Q: What does DFT-r2SCAN give for the intermetallic Ag3Al7 (110) surface (space group C2/m) (5.8 Å film)?
A: The work function is 4.12 eV.

Q: What does HSE12 give for AlCaSiH (space group P3m1)?
A: The calculated Eg^dir is 1.890 eV.

Task: estimate the PBEsol+D3(BJ) result for Al2SnIBr5 (space group P1) (remark: doubtful: it includes the strain energy of another functional's geometry).
Answer: formation energy referenced to the R3 phases of Al2SnI6 and Al2SnBr6 3.291 meV atom⁻¹

Q: What does r²SCAN+rVV10 give for AlGa2BAs4 (space group Cm)?
A: The E_f is -0.28 eV/atom.